We ran r2SCAN on As3CrLi2Mn2 (R-3m) and found that its volume is 17 Å³ per atom.